Simulation summary

Calculations on an N atom (in C8H25HfN4; bonded to 2 C and Hf; one of 2 alike) of reacted Hf(NMe2)4 (turned into C8H25HfN4 (with H from the slab, on In and O)) on hydroxylated bixbyite In2O3(111), with 3.4 bridging OH per nm² (coverage 0.56 per nm²) with PBEsol ΔSCF on r²SCAN+rVV10 geometries (remark: not checked against measurements; other products may be lower) yield a N 1s BE shift from N attached to 2 C and one Hf in TDMAHf vapor of -1.21 eV.
With DFT-HSE06, we obtain for interstitial Ta in α-Al2O3 (R-3c) (net spin 2 μB at charge -1 and 1 μB at charge -2, in a metastable form at charge -2) (remark: one charge is never the lowest (negative U); the spin is unsure) a ΔQ in the one-dimensional configuration coordinate diagram (-1/-2) of 1.67 amu^½ Å and a maximum ionic displacement between the -1 and -2 charge states of 0.14 Å.
Calculations on N on O's site next to N on O's site in cubic Y2O3 (Ia-3) (charge -1, spin 1/2, about C2 symmetry, nucleus: Y with 1 N at 2.29 Å and 5 O at 2.29 to 2.34 Å, 2.29 Å from the atom with the most spin, mean of 2 alike) with PBEsol on HSE06 geometries (remark: this charge is never the stable one; the isotropic part lacks core polarization) yield a ⁸⁹Y Fermi contact coupling a_iso of 1.82 MHz and an axial component b of the ⁸⁹Y hyperfine tensor (where A∥ = a + 2b) of -0.29 MHz.
Calculations on H loss from adsorbed Si2H6 to give SiH3SiH2* and H* on the Co/Si termination of CoSi(100) after preadsorption of 3.4 CH2CHCH2/nm² (A = 1.17 nm²) with harmonic transition-state theory on r²SCAN+rVV10//rev-vdW-DF2 (remark: the same calculation in rev-vdW-DF2 missed its lab check on clean surfaces' barriers; the layer rearranges into a higher form than its reference, and a lower one may exist; an adsorbed state may be short-lived; it may split as it lands; the slab's lower magnetic state isn't used) yield a log10 of the rate constant of the forward reaction in s⁻¹ at 200 °C of 12.6, a log10 of the rate constant of the forward reaction in s⁻¹ at 300 °C of 12.7 and a log10 of the rate constant of the forward reaction in s⁻¹ at 400 °C of 12.8.
Calculations on the 13 O atoms (those within 4 Å of the defect) at an O vacancy (charge 0; the missing O was bonded to 1 In, 2 Ga and 1 Zn; nearest metals Ga at 1.5 Å, Zn at 1.8 Å, In at 2.3 Å, Ga at 2.8 Å and Zn at 3.1 Å) in amorphous In-Ga-Zn-O (In:Ga:Zn = 1:4:1) with DFT-r2SCAN (remark: not checked against measurements; a learned potential made the glass) yield an initial-state ⟨EB(defect) − EB(no defect)⟩ for the O 1s level of the same atoms of 0.05 eV.
Calculations on the ligand transfer F* + Ga(CH3)3 → CH3* + GaF(CH3)2, which hands CH3 to a top In atom (originally bonded to 6 F) on InF3 (01-12) surface (cell area 1.17 nm²) with r²SCAN+rVV10 (remark: a ligand has nearly transferred in the adsorbed state; the saddle may be that of another motion) yield a zero-point energy correction to the activation barrier, relative to the adsorbed state of -0.04 eV.
Calculations on a Sn atom (in C6H18N3Sn; bonded to 3 N, and to N of the surface) of the adsorbed product of the step N-H* + Sn(NMe2)4 → N-Sn(NMe2)3* + HNMe2 on NH2-terminated α-cristobalite SiO2(101) (4.9 NH2/nm²) (coverage 0.61 × 10¹⁴ cm⁻²) with PBEsol ΔSCF on r²SCAN+rVV10 geometries (remark: its lab check passed, but had no case like this; one of several forms of this termination; the surface is metastable, as it has a lower form; its calibration, in a metal, may not carry over; the product may have lower forms) yield a Sn 3d5/2 core ionization energy (relative to the vacuum level of the surface with no adsorbate, calibrated using one experimental peak) of 490.56 eV.
With DFT-HSE06, we obtain for an In vacancy near the interface of Al2O3 on In-terminated InP(001) (6.5 Å into the InP from interface 1, the upper cation-terminated (001) face of InP against Al2O3, at a site bonded to 4 P) (remark: one site in one model; one charge is only metastable; the defect moves or rebonds away from this site; this method missed its lab check; includes rebonding) an optical (vertical) defect level for charge 0 → -1, referenced to the valence band edge of InP of 1.75 eV, a structural relaxation energy after vertical charging, q = 0 to q = -1 of 0.40 eV, an optical (vertical) defect level for charge -1 → 0, referenced to the valence band edge of InP of 0.61 eV, a structural relaxation energy after vertical charging, q = -1 to q = 0 of 0.74 eV and a ΔQ = (Σ mi ΔR_i²)^½ between charge states 0 and -1 of 13.7 amu^½ Å.